{"formula": "complex of Ir(SiHCl2)Cl2 with HCl resulting from gas-phase silyl group transfer between IrCl3 and SiH2Cl2", "case": "on the triplet surface", "xc": "ωB97X-D3(BJ)", "Ir–Cl distance (bond broken in the reaction) [Å]": 2.64, "Ir–Cl Mayer BO (bond cleaved in the reaction)": 0.32, "H–Si distance (bond broken in the reaction) [Å]": 3.09, "H–Si Mayer BO (bond cleaved in the reaction)": 0.00, "Ir-Si bond distance (bond that forms during the reaction) [Å]": 2.26, "Mayer bond order of the Ir–Si bond formed in the reaction": 1.10}